Relaxed structures from a DFT study of PH3 adsorbed on α-cristobalite SiO2(101) with 4.9 NH2 per nm²

They can include metastable forms and reference structures, such as a clean host or a free molecule. Learned potentials proposed many of the starting structures, and made any amorphous part.

A slab (H27N8O56PSi32), relaxed in r2SCAN+rVV10 with the first 40 atoms held:
124
Lattice="12.8567 0 0 -2.0524 12.6918 0 0 0 26" pbc="T T F"
H 7.08 2.814 5
H 3.353 5.987 5
H -0.375 9.16 5
H 8.755 12.333 5
H 1.73 0.184 5.474
H 10.859 3.357 5.474
H 7.132 6.53 5.474
H 3.405 9.703 5.474
O 5.86 1.102 6.332
O 2.133 4.275 6.332
O 11.262 7.448 6.332
O 7.535 10.621 6.332
Si 6.589 2.542 6.355
Si 2.862 5.715 6.355
Si -0.866 8.888 6.355
Si 8.264 12.061 6.355
Si 2.254 0.294 6.843
O 9.267 0.518 6.773
Si 11.383 3.467 6.843
O 5.539 3.691 6.773
Si 7.656 6.64 6.843
O 1.812 6.864 6.773
Si 3.929 9.813 6.843
O 10.941 10.037 6.773
O 0 2.816 6.898
O 9.129 5.989 6.898
O 5.402 9.162 6.898
O 1.675 12.335 6.898
Si 5.232 0.017 7.345
O 2.383 1.84 7.29
Si 1.505 3.19 7.345
O 11.512 5.013 7.29
Si 10.634 6.363 7.345
O 7.785 8.186 7.29
Si 6.907 9.536 7.345
O 4.058 11.358 7.29
O 7.806 2.577 7.414
O 4.078 5.75 7.414
O 0.351 8.923 7.414
O 9.48 12.096 7.414
Si 9.103 1.719 7.852
O 10.409 2.672 7.866
Si 5.376 4.893 7.85
O 6.681 5.845 7.866
Si 1.649 8.065 7.853
O 2.954 9.018 7.865
Si 10.778 11.238 7.851
O -0.774 12.191 7.865
O 5.263 0.651 8.826
O 1.548 3.824 8.824
O 10.668 6.999 8.824
O 6.942 10.177 8.822
O 8.895 1.157 9.353
O 5.167 4.328 9.35
O 1.448 7.502 9.356
O 10.571 10.676 9.352
Si 4.661 0.419 10.299
O 0.152 2.183 10.326
Si 0.934 3.599 10.293
O 9.285 5.352 10.329
Si 10.062 6.77 10.297
O 5.556 8.522 10.311
Si 6.335 9.941 10.292
O 1.833 11.691 10.332
O 3.638 1.619 10.646
O -0.078 4.811 10.62
O 9.042 7.973 10.636
O 5.311 11.14 10.638
Si 9.46 1.327 10.859
Si 5.734 4.499 10.855
Si 2.004 7.669 10.867
Si -1.724 10.849 10.859
O 10.934 0.685 10.977
O 7.206 3.855 10.975
O 3.482 7.035 11
O -0.251 10.204 10.982
O 9.566 2.879 11.305
O 5.84 6.051 11.3
O 2.105 9.22 11.316
O -1.613 12.402 11.3
O 5.859 0.444 11.384
Si 12.453 1.091 11.385
O 2.128 3.617 11.384
Si 8.725 4.261 11.388
O 11.259 6.793 11.382
Si 5.009 7.44 11.385
O 7.528 9.961 11.381
Si 1.268 10.605 11.392
Si 3.435 2.749 11.795
Si -0.299 5.915 11.794
Si 8.837 9.097 11.793
Si 5.113 12.266 11.793
O 8.47 0.534 11.869
O 4.741 3.709 11.866
O 1.017 6.867 11.877
O 10.139 10.061 11.87
N -0.195 1.755 12.945
N 8.924 4.926 12.948
N 5.252 8.111 12.935
N 1.478 11.269 12.952
H -0.416 2.741 13.063
H 8.735 5.918 13.068
H 5.068 9.104 13.058
H 1.278 12.258 13.072
N 3.18 2.03 13.319
N -0.591 5.161 13.287
H 3.264 5.526 13.292
N 8.586 8.351 13.306
N 4.862 11.522 13.308
H 2.212 1.96 13.613
H 11.297 5.104 13.578
H 7.612 8.26 13.575
H 3.889 11.422 13.575
H 12.312 1.228 13.732
H 8.562 4.408 13.735
H 4.9 7.595 13.729
H 1.113 10.749 13.737
H 3.797 2.242 14.086
H 0.056 5.235 14.056
H 9.166 8.617 14.085
H 5.433 11.804 14.089
P 2.701 5.651 14.583
H 2.787 7.068 14.595
H 3.94 5.478 15.257

A slab (H27N8O56PSi32), relaxed in r2SCAN+rVV10 with the first 40 atoms held:
124
Lattice="12.8567 0 0 -2.0524 12.6918 0 0 0 26" pbc="T T F"
H 7.08 2.814 5
H 3.353 5.987 5
H -0.375 9.16 5
H 8.755 12.333 5
H 1.73 0.184 5.474
H 10.859 3.357 5.474
H 7.132 6.53 5.474
H 3.405 9.703 5.474
O 5.86 1.102 6.332
O 2.133 4.275 6.332
O 11.262 7.448 6.332
O 7.535 10.621 6.332
Si 6.589 2.542 6.355
Si 2.862 5.715 6.355
Si -0.866 8.888 6.355
Si 8.264 12.061 6.355
Si 2.254 0.294 6.843
O 9.267 0.518 6.773
Si 11.383 3.467 6.843
O 5.539 3.691 6.773
Si 7.656 6.64 6.843
O 1.812 6.864 6.773
Si 3.929 9.813 6.843
O 10.941 10.037 6.773
O 0 2.816 6.898
O 9.129 5.989 6.898
O 5.402 9.162 6.898
O 1.675 12.335 6.898
Si 5.232 0.017 7.345
O 2.383 1.84 7.29
Si 1.505 3.19 7.345
O 11.512 5.013 7.29
Si 10.634 6.363 7.345
O 7.785 8.186 7.29
Si 6.907 9.536 7.345
O 4.058 11.358 7.29
O 7.806 2.577 7.414
O 4.078 5.75 7.414
O 0.351 8.923 7.414
O 9.48 12.096 7.414
Si 9.103 1.719 7.851
O 10.408 2.672 7.866
Si 5.376 4.892 7.851
O 6.681 5.845 7.865
Si 1.649 8.065 7.851
O 2.954 9.018 7.865
Si 10.779 11.238 7.852
O -0.774 12.192 7.865
O 5.262 0.654 8.824
O 1.54 3.825 8.825
O 10.669 6.998 8.825
O 6.939 10.173 8.824
O 8.896 1.156 9.352
O 5.171 4.329 9.352
O 1.442 7.501 9.351
O 10.583 10.674 9.354
Si 4.652 0.425 10.295
O 0.148 2.182 10.327
Si 0.931 3.597 10.295
O 9.277 5.357 10.33
Si 10.058 6.772 10.296
O 5.551 8.528 10.326
Si 6.328 9.946 10.294
O 1.813 11.703 10.323
O 3.634 1.631 10.636
O -0.09 4.802 10.632
O 9.043 7.98 10.632
O 5.308 11.15 10.632
Si 9.456 1.329 10.86
Si 5.731 4.503 10.86
Si 2.006 7.675 10.857
Si -1.721 10.85 10.865
O 10.929 0.685 10.985
O 7.204 3.859 10.988
O 3.477 7.029 10.984
O -0.251 10.206 11.017
O 9.567 2.882 11.3
O 5.841 6.056 11.299
O 2.116 9.228 11.293
O -1.617 12.403 11.302
O 5.85 0.446 11.38
Si 12.449 1.092 11.388
O 2.124 3.621 11.385
Si 8.724 4.264 11.39
O 11.255 6.791 11.385
Si 4.997 7.437 11.387
O 7.524 9.969 11.38
Si 1.279 10.612 11.397
Si 3.433 2.754 11.794
Si -0.291 5.923 11.789
Si 8.829 9.101 11.791
Si 5.105 12.271 11.791
O 8.461 0.542 11.869
O 4.736 3.716 11.87
O 1.011 6.886 11.866
O 10.133 10.063 11.87
N -0.195 1.754 12.948
N 5.21 8.099 12.947
N 8.941 4.925 12.95
N 1.529 11.269 12.95
H -0.393 2.744 13.07
H 8.743 5.916 13.071
H 5.025 9.092 13.066
H 1.323 12.255 13.093
N 3.182 2.011 13.308
N -0.545 5.189 13.305
N 8.568 8.35 13.299
N 4.857 11.522 13.302
H -1.232 8.366 13.425
H 2.209 1.907 13.575
H 11.343 5.108 13.595
H 7.593 8.259 13.566
H 3.882 11.419 13.564
H 12.3 1.233 13.735
H 8.578 4.406 13.737
H 4.836 7.586 13.732
H 1.231 10.723 13.747
H 3.753 2.288 14.09
H 0.067 5.403 14.076
H 9.154 8.592 14.082
H 5.424 11.805 14.085
P -0.647 8.868 14.611
H 11.147 9.775 14.867
H -1.199 7.853 15.437

A slab (H27N8O56PSi32), relaxed in r2SCAN+rVV10 with the first 40 atoms held:
124
Lattice="12.8567 0 0 -2.0524 12.6918 0 0 0 26" pbc="T T F"
H 7.08 2.814 5
H 3.353 5.987 5
H -0.375 9.16 5
H 8.755 12.333 5
H 1.73 0.184 5.474
H 10.859 3.357 5.474
H 7.132 6.53 5.474
H 3.405 9.703 5.474
O 5.86 1.102 6.332
O 2.133 4.275 6.332
O 11.262 7.448 6.332
O 7.535 10.621 6.332
Si 6.589 2.542 6.355
Si 2.862 5.715 6.355
Si -0.866 8.888 6.355
Si 8.264 12.061 6.355
Si 2.254 0.294 6.843
O 9.267 0.518 6.773
Si 11.383 3.467 6.843
O 5.539 3.691 6.773
Si 7.656 6.64 6.843
O 1.812 6.864 6.773
Si 3.929 9.813 6.843
O 10.941 10.037 6.773
O 0 2.816 6.898
O 9.129 5.989 6.898
O 5.402 9.162 6.898
O 1.675 12.335 6.898
Si 5.232 0.017 7.345
O 2.383 1.84 7.29
Si 1.505 3.19 7.345
O 11.512 5.013 7.29
Si 10.634 6.363 7.345
O 7.785 8.186 7.29
Si 6.907 9.536 7.345
O 4.058 11.358 7.29
O 7.806 2.577 7.414
O 4.078 5.75 7.414
O 0.351 8.923 7.414
O 9.48 12.096 7.414
Si 9.103 1.719 7.852
O 10.409 2.672 7.866
Si 5.376 4.893 7.85
O 6.681 5.845 7.866
Si 1.649 8.065 7.853
O 2.954 9.018 7.865
Si 10.778 11.238 7.851
O -0.774 12.191 7.865
O 5.264 0.651 8.826
O 1.547 3.823 8.824
O 10.668 6.999 8.824
O 6.942 10.176 8.822
O 8.895 1.157 9.352
O 5.167 4.328 9.35
O 1.448 7.502 9.356
O 10.571 10.676 9.352
Si 4.662 0.418 10.299
O 0.152 2.183 10.326
Si 0.935 3.599 10.294
O 9.285 5.351 10.329
Si 10.063 6.769 10.297
O 5.556 8.521 10.312
Si 6.335 9.941 10.293
O 1.834 11.69 10.331
O 3.638 1.617 10.646
O -0.077 4.81 10.621
O 9.042 7.972 10.636
O 5.311 11.139 10.639
Si 9.46 1.327 10.859
Si 5.735 4.498 10.855
Si 2.004 7.668 10.867
Si -1.724 10.848 10.859
O 10.934 0.684 10.976
O 7.207 3.854 10.974
O 3.482 7.033 10.999
O -0.251 10.203 10.981
O 9.567 2.878 11.305
O 5.84 6.05 11.301
O 2.106 9.219 11.314
O -1.612 12.401 11.301
O 5.859 0.443 11.384
Si 12.453 1.091 11.385
O 2.129 3.616 11.384
Si 8.725 4.261 11.387
O 11.259 6.792 11.383
Si 5.009 7.439 11.385
O 7.529 9.96 11.381
Si 1.268 10.604 11.391
Si 3.436 2.748 11.795
Si -0.298 5.915 11.795
Si 8.838 9.096 11.793
Si 5.113 12.266 11.794
O 8.471 0.533 11.869
O 4.743 3.707 11.865
O 1.017 6.868 11.877
O 10.14 10.06 11.869
N -0.195 1.754 12.945
N 8.924 4.925 12.947
N 5.25 8.109 12.937
N 1.479 11.267 12.951
H -0.417 2.74 13.064
H 8.735 5.917 13.067
H 5.065 9.101 13.06
H 1.276 12.256 13.071
N 3.18 2.031 13.319
N -0.589 5.162 13.289
H 3.245 5.534 13.272
N 8.587 8.351 13.306
N 4.862 11.522 13.308
H 2.213 1.961 13.615
H 11.3 5.106 13.583
H 7.613 8.259 13.575
H 3.889 11.422 13.575
H 12.313 1.227 13.733
H 8.562 4.407 13.735
H 4.899 7.591 13.73
H 1.115 10.746 13.736
H 3.8 2.235 14.084
H 0.061 5.23 14.056
H 9.166 8.618 14.086
H 5.433 11.803 14.089
P 2.719 5.605 14.583
H 2.828 7.018 14.66
H 3.973 5.383 15.213
